Calculated properties

KScIn<sub>2</sub>F<sub>6</sub> (space group Fm-3m) by r2SCAN => average volume per atom 18 A^3/atom
Be<sub>2</sub>B<sub>2</sub>O<sub>5</sub> (space group C2) by r2SCAN => average volume per atom 7 A^3/atom
AcSbS<sub>3</sub> (space group Pnma), no spin by r2SCAN+rVV10 => average volume per atom 24 A^3/atom
ZrFeSi (space group P4/nmm) by r2SCAN => average volume per atom 16 A^3/atom